Formula; Symmetry; Method; E_hull [meV per atom]; Cohesive energy (E_coh) [eV per atom]; Crystal density [g/cm3]; Energy of formation including the spin-orbit interaction [eV per atom]
monoclinic Tl2BrF3; C2/m; r²SCAN+rVV10; 7; 3.19; 7.02; -1.663